compound; space group; system; theory; remark; result
monoclinic hafnium oxide; P21/c; Au_Hf, charge +2, spin 1/2, about C1 symmetry, nucleus: O with 3 Hf at 2.15 to 2.20 Å, with the most spin; r2SCAN on HSE06 geometries; in a test radical the isotropic part was over 25% off the all-electron value; "a_iso(¹⁷O) -86.7 MHz; A_dip(¹⁷O) (A∥ = A_iso + 2A_dip) -106 MHz"
alpha-quartz silica; -; H_i–V_O complex, charge 0, spin 1/2, about C1 symmetry, nucleus: O with 2 Si at 1.61 Å, 3.85 Å from the atom with the most spin; r2SCAN on HSE06 geometries; "this charge is never the stable one; in a test radical the isotropic part was over 25% off the all-electron value"; "a_iso(¹⁷O) -2.39 MHz; A_dip(¹⁷O) (A∥ = A_iso + 2A_dip) -0.82 MHz"
silicon; -; O_i–N_Si complex, charge 0, spin 1/2, about C1 symmetry, nucleus: O with 2 Si at 1.62 to 1.64 Å, part of the defect, 3.65 Å from the atom with the most spin; PBEsol on HSE06 geometries; -; "a_iso(¹⁷O) -2.71 MHz; A_dip(¹⁷O) (A∥ = A_iso + 2A_dip) -0.78 MHz; CQ(¹⁷O) -4.70 MHz; integrated spin magnetization in the atom's Voronoi volume 0.009 electrons"
InGaZnO4; P2/m; Se on O's site, Ga and Zn ordered in rows, charge +1, spin 1/2, on the O site with 2 Ga and 2 Zn at a mean 2.03 Å, about Cs symmetry, nucleus: O with 1 Zn at 1.94 Å and 3 In at 2.17 to 2.18 Å, 2.96 Å from the atom with the most spin; DD-PBE0 on HSE06 geometries; this charge is never the stable one; "a_iso(¹⁷O) -23.0 MHz; A_dip(¹⁷O) (A∥ = A_iso + 2A_dip) -11.6 MHz; CQ(¹⁷O) -1.24 MHz; integrated spin magnetization in the atom's Voronoi volume 0.071 electrons"
monoclinic zirconia; -; Ti_Zr, charge -2, spin 1, about C1 symmetry, nucleus: O with 3 Zr at 2.11 to 2.20 Å and 1 Ti at 2.26 Å, 2.26 Å from the atom with the most spin; PBEsol on HSE06 geometries; -; "a_iso(¹⁷O) 2.35 MHz; A_dip(¹⁷O) (A∥ = A_iso + 2A_dip) -1.19 MHz; CQ(¹⁷O) -0.53 MHz; integrated spin magnetization in the atom's Voronoi volume 0.039 electrons"
beta-gallium oxide; -; F_O–C_O complex, charge 0, spin 1/2, on the O site with 3 Ga at a mean 1.91 Å and the O site with 3 Ga at a mean 1.87 Å, about C1 symmetry, nucleus: O with 3 Ga at 1.84 to 1.95 Å, 2.81 Å from the atom with the most spin; HSE06; this charge is never the stable one; "a_iso(¹⁷O) -26.9 MHz; A_dip(¹⁷O) (A∥ = A_iso + 2A_dip) -6.31 MHz; CQ(¹⁷O) 6.49 MHz; nuclear quadrupole coupling asymmetry η 0.02; integrated spin magnetization in the atom's Voronoi volume 0.044 electrons; PAW-sphere s spin population of the atom 0.003 electrons"
tetragonal SrTiO3; I4/mcm; Al on Ti's site, charge +1, spin 1, about C1 symmetry, nucleus: O with 2 Ti at 1.96 Å and 2 Sr at 2.62 to 2.71 Å, 2.71 Å from the atom with the most spin, mean of 2 alike; PBEsol on HSE06 geometries; some of the distortion may be the host's own; "a_iso(¹⁷O) -2.60 MHz; A_dip(¹⁷O) (A∥ = A_iso + 2A_dip) -5.65 MHz; CQ(¹⁷O) -1.06 MHz; integrated spin magnetization in the atom's Voronoi volume 0.074 electrons"
rutile titanium dioxide; -; Ga_Ti, charge 0, spin 1/2, about C1 symmetry, nucleus: O with 1 Ga at 2.04 Å and 2 Ti at 2.14 Å, with the most spin; r2SCAN on HSE06 geometries; in a test radical the isotropic part was over 25% off the all-electron value; "a_iso(¹⁷O) -96.7 MHz; A_dip(¹⁷O) (A∥ = A_iso + 2A_dip) -118 MHz"
HfSiO4; I41/amd; N on O's site next to a vacancy of O, charge +2, spin 1/2, about Cs symmetry, nucleus: O with 1 Si at 1.63 Å and 2 Hf at 2.14 to 2.19 Å, 2.95 Å from the atom with the most spin, mean of 2 alike; DD-PBE0 on HSE06 geometries; -; "a_iso(¹⁷O) -1.42 MHz; A_dip(¹⁷O) (A∥ = A_iso + 2A_dip) -1.15 MHz; integrated spin magnetization in the atom's Voronoi volume 0.005 electrons"
α-Al2O3; R-3c; interstitial O next to interstitial O, charge +2, spin 1, about C1 symmetry, nucleus: O with 3 Al at 1.86 to 2.16 Å and 1 O at 2.07 Å, with the most spin; r2SCAN on HSE06 geometries; in a test radical the isotropic part was over 25% off the all-electron value; "a_iso(¹⁷O) -42.0 MHz; A_dip(¹⁷O) (A∥ = A_iso + 2A_dip) -47.3 MHz"
bixbyite In2O3; Ia-3; Mg on In's site, charge +1, spin 1, on the In site with 6 O at a mean 2.19 Å, about C1 symmetry, nucleus: O with 1 Mg at 2.08 Å and 3 In at 2.19 to 2.32 Å, 3.39 Å from the atom with the most spin; DD-PBE0 on HSE06 geometries; a lower, rearranged state exists; "a_iso(¹⁷O) -17.4 MHz; A_dip(¹⁷O) (A∥ = A_iso + 2A_dip) -19.1 MHz; CQ(¹⁷O) -3.26 MHz; integrated spin magnetization in the atom's Voronoi volume 0.232 electrons"
HZO; Pc; Cu_Hf, polar orthorhombic phase, Hf and Zr in alternate (001) planes, charge +1, spin 2, about C1 symmetry, nucleus: O with 1 Cu at 1.94 Å and 2 Zr at 2.04 to 2.16 Å, 1.94 Å from the atom with the most spin; HSE06; "this charge is never the stable one; a lower, rearranged state exists"; "a_iso(¹⁷O) -14.7 MHz; A_dip(¹⁷O) (A∥ = A_iso + 2A_dip) -10.6 MHz; CQ(¹⁷O) -6.04 MHz; nuclear quadrupole coupling asymmetry η 0.38; integrated spin magnetization in the atom's Voronoi volume 0.257 electrons; PAW-sphere s spin population of the atom 0.009 electrons"